First-principles data

We ran r2SCAN+D4 on Ag2SiSe3 (Cmc2_1, No. 36) and found that its hole mass (harmonic mean over directions) is 0.922 m_e.
When K3RbCl4F4 (Amm2) is calculated with PBEsol, the hole mass (harmonic mean over directions) is 3.266 m_e, the shear modulus (Hill average) is 8.52 GPa, the Young's modulus (Hill average) is 22.75 GPa, the highest zone-centre vibration of the computed cell is 434.2 cm⁻¹, the energy of mixing from RbClF and KClF in the I4/mmm structure is 4.003 meV/atom and the Poisson's ratio (Hill average) is 0.335.
We ran TASK on GeSnTeSe (Cm) (remark: doubtful) and found that its hole mass (harmonic mean over directions) is 0.146 m_e.
When Zn3Sn2SiP6 (C2) is calculated with r2SCAN+rVV10, the hole mass (harmonic mean over directions) is 0.235 m_e.
When Al2TeS (C2/m) is calculated with r2SCAN+D3(BJ), the hole mass (harmonic mean over directions) is 0.569 m_e, the highest zone-centre vibration of the computed cell is 465.0 cm⁻¹ and the energy of mixing from AlTe and AlS in the P-3m1 structure is 39.88 meV/atom.
When TaIrSi (F-43m, No. 216) is calculated with LDA (remark: doubtful), the hole mass (harmonic mean over directions) is 0.673 m_e.
When AlB4N5 (Imm2, No. 44) is calculated with GFN1-xTB (tight binding) (remark: doubtful), the hole mass (harmonic mean over directions) is 1.811 m_e.
We ran r2SCAN on KAlSbH (R3m, No. 160) and found that its hole mass (harmonic mean over directions) is 0.279 m_e.